Calculated properties

tetragonal AuCa4Pt (P4/mmm, tetragonal), (101) slab, slab thickness = 16.2 Å by DFT (PBEsol) -> density of states within about 0.2 eV of the Fermi level 0.402 states/eV per atom